Simulation summary

With LAK on r2SCAN geometries, we obtain for Ce-doped MgZnO2 (Pmc2₁), 6.25% Ce_Mg, 1.3×10²¹ cm⁻³ (chemically ordered alloy, periodic neutral impurities, r2SCAN lattice of the undoped host, spin-orbit coupling neglected) (remark: not checked against measurements) a Fermi level above the conduction band edge (undoped host with as many electrons in rigid bands) of 1.084 eV and a density of states at the Fermi level (undoped host with as many electrons in rigid bands) of 2.3e+21 per eV per cm³.
Calculations on Ta-doped MgZnO2 (Pmc2₁), 6.25% Ta_Mg, 1.3×10²¹ cm⁻³ (ordered alloy, periodic array of neutral dopants, at the undoped r2SCAN lattice, site symmetry 1, no spin-orbit coupling) with HSE06 on r2SCAN geometries (remark: not checked against measurements; another form is close in energy, and other methods may prefer it) yield a Fermi level above the conduction band edge of 0.736 eV.
With r²SCAN, we obtain for cubic BN (F-43m) with Sn on 6.25% of the B sites (5.3×10²¹ cm⁻³) (periodic array of neutral dopants, at the undoped r2SCAN lattice, no spin-orbit coupling) (remark: not checked against measurements) a Fermi level above the conduction band edge (undoped host with as many electrons in rigid bands) of 1.126 eV and a density of states at the Fermi level (undoped host with as many electrons in rigid bands) of 8e+21 per eV per cm³.
With r²SCAN, we obtain for S-doped BP (F-43m, 6.7×10²⁰ cm⁻³, 1.56% of P sites substituted) (periodic dopants in the neutral charge state, lattice vectors of the r2SCAN-relaxed undoped host, spin-orbit effects omitted) (remark: not checked against measurements) a Fermi level above the conduction band edge (undoped host with as many electrons in jellium) of 0.193 eV.
With LAK on r2SCAN geometries, we obtain for Zn2SnO4 (P4122) with W on 25% of the Sn sites (3.1×10²¹ cm⁻³) (periodic array of neutral dopants, at the undoped r2SCAN lattice, no spin-orbit coupling) (remark: not checked against measurements; dopant states pin the Fermi level, so the carrier count is an estimate) a Fermi level above the conduction band edge (undoped host with as many electrons in rigid bands) of 0.213 eV and a density of states at the Fermi level (undoped host with as many electrons in rigid bands) of 4.6e+20 per eV per cm³.
With r²SCAN, we obtain for Sn-doped BAs (F-43m, 5.7×10²⁰ cm⁻³, 1.56% of B sites substituted) (periodic dopants in the neutral charge state, lattice vectors of the r2SCAN-relaxed undoped host, spin-orbit effects omitted) (remark: not checked against measurements) a Fermi level above the conduction band edge of 0.172 eV.
Calculations on Br-doped ZnTe (F-43m, 5.6×10²⁰ cm⁻³, 3.12% of Te sites substituted) (periodically arranged neutral impurities, cell dimensions from r2SCAN+rVV10 for the undoped crystal, no spin-orbit interaction) with HSE06 on r2SCAN geometries (remark: not checked against measurements) yield a Fermi level above the conduction band edge (undoped host with as many electrons in rigid bands) of 0.616 eV and a density of states at the Fermi level (undoped host with as many electrons in rigid bands) of 3.4e+21 per eV per cm³.
With LAK on r2SCAN geometries, we obtain for β-phase Ga2O3 (C2/m) at a doping level of 1.6×10²¹ cm⁻³ (Re substituting for 4.17% of the Ga atoms) (dopants: neutral and periodic, site neighbors: 6 O, lattice: undoped r2SCAN, site symmetry: m, SOC: off) (remark: not checked against measurements; dopant states pin the Fermi level, so the carrier count is an estimate) a Fermi level above the conduction band edge (undoped host with as many electrons in rigid bands) of 0.534 eV and a density of states at the Fermi level (undoped host with as many electrons in rigid bands) of 9.6e+20 per eV per cm³.
Calculations on bulk GaSb (F-43m) in which Si substitutes for 6.25% of the Ga (N_Si = 1.1×10²¹ cm⁻³) (periodically arranged neutral impurities, cell dimensions from r2SCAN+rVV10 for the undoped crystal, no spin-orbit interaction) with TASK on r2SCAN geometries (remark: not checked against measurements; the sampled k-points may miss some valleys) yield a Fermi level above the conduction band edge of 0.701 eV.
Calculations on H-doped ZnO (P63mc, 1.39% of O sites substituted, 5.9×10²⁰ cm⁻³) (periodic dopants in the neutral charge state, lattice vectors of the r2SCAN-relaxed undoped host, spin-orbit effects omitted) with r²SCAN (remark: not checked against measurements) yield a Fermi level above the conduction band edge (undoped host with as many electrons in rigid bands) of 0.869 eV and a density of states at the Fermi level (undoped host with as many electrons in rigid bands) of 1.4e+21 per eV per cm³.
Calculations on Si-doped MgZnO2 (Pmc2₁) with 3.12% of the Mg sites replaced by Si (6.6×10²⁰ cm⁻³) (chemically ordered alloy, periodic neutral impurities, r2SCAN lattice of the undoped host, spin-orbit coupling neglected) with TASK on r2SCAN geometries (remark: not checked against measurements; the Fermi level is uncertain) yield a Fermi level above the conduction band edge of 1.036 eV.
Calculations on α-Ga2O3 (R-3c) with H on 1.04% of the O sites (6.5×10²⁰ cm⁻³) (periodic array of neutral dopants, at the undoped r2SCAN lattice, no spin-orbit coupling) with LAK on r2SCAN geometries (remark: not checked against measurements) yield a Fermi level above the conduction band edge (undoped host with as many electrons in jellium) of 0.865 eV.